Simulation summary

When a substitutional indium impurity at the gold site in CrPd9Au2 (P4/mmm, #123) (on 1 of 4 sublattice sites) is calculated with hybrid DFT (HSE06) (remark: not the ground state; doubtful), the energy of substitution is -2.06 eV.

When the (11-20) ZrAuGa surface (P63mc, #186) (6.5 Å slab) is calculated with hybrid DFT (HSE06) (remark: doubtful: it includes the strain energy of another functional's geometry), the specific surface energy is 1.90 J/m².

We ran hybrid DFT (HSE06) on a substitutional tin impurity at the germanium site in Ag2HgGeSSe3 (Cm, #8) (on 1 of 4 sublattice sites) (remark: doubtful: it includes the strain energy of another functional's geometry) and found that its energy of substitution is -0.22 eV.

When the (101) CaCu8As4 surface (I4/m, #87) (7.1 Å slab) is calculated with DFT (r2SCAN), the mean nearest-neighbour (NN) spacing is 2.390 angstrom, the slab thickness d between the centres of the outermost atoms is 6.513 angstrom and the separation of the closest pair of atoms is 2.285 angstrom.

We ran hybrid DFT (HSE06) on the (110) Sc3MnNi2 surface (P4/mmm, #123) (8.8 Å slab) (remark: doubtful: it includes the strain energy of another functional's geometry) and found that its specific surface energy is 1.39 J/m².

When a substitutional nitrogen impurity at the carbon site (site 2 of 2) in Ti4C3S (P63/mmc, #194) (N doping level: 16.7%) is calculated with TM, the D(E) averaged from about 0.4 eV below to about 0.4 eV above E_F is 0.359 states/eV per atom.

We ran DFT (r2SCAN) on a neutral zinc vacancy defect (next to 4 Al and 8 Zn) in Zn3Al (P4/mmm, #123) (calculated in a cell of 32 atoms) (remark: doubtful) and found that its D(E) averaged from about 0.4 eV below to about 0.4 eV above E_F is 0.270 states/eV per atom.

We ran hybrid DFT (HSE06) on BaSrUNiO6 (F-43m, #216) (remark: doubtful) and found that its hole effective mass (harmonic mean over directions) is 1.175 m₀ and its highest zone-center phonon frequency of the computed cell is 791.6 1/cm.

When the (11-20) Sn3P4 surface (R-3m, #166) (6.1 Å slab) is calculated with DFT (r2SCAN), the work function φ is 4.43 eV.

We ran DFT-LDA on La3InGa (Fmmm, #69) and found that its ΔE_f is -0.47 eV atom⁻¹.

We ran SevenNet-0 (machine-learned potential) on the (100) CoCu4Al5 surface (C2/m, #12) (5.0 Å slab) and found that its specific surface energy is 1.39 J/m².

We ran DFT (PBEsol) on a substitutional titanium impurity at the cadmium site in zinc-blende CdS (F-43m, #216) (on 1 of 16 sublattice sites) and found that its theoretical maximum gap around the Fermi energy is 1.211 eV and its theoretical highest occupied to lowest unoccupied eigenvalue gap is 0.000 eV. Measurements on undoped CdS (zincblende, F-43m) find a band gap of 2.4 eV (300 K, direct).

When the (100) YCu2Zn surface (Pnma, #62) (10.2 Å slab) is calculated with hybrid DFT (HSE06), the D(E) averaged from about 0.2 eV below to about 0.2 eV above E_F is 0.326 states/eV per atom.

When the (100) surface of BaCuPS4 (I-4) (6.8 Å film) is calculated with HISS, the EA is 2.23 eV.

When Zn substituting for Mo in MoAl5 (R-3c) (12.5% Zn) is calculated with DFT (PBEsol), the D(E) averaged from about 0.4 eV below to about 0.4 eV above E_F is 0.325 states/eV per atom.

We ran DFT (PBEsol) on a neutral rubidium vacancy defect (16-fold site) in Rb4Au2O (C2/m, #12) (calculated in a cell of 35 atoms) and found that its net spin magnetic moment per cell is 0.996 μ_B and its largest on-site spin moment is 0.120 μ_B.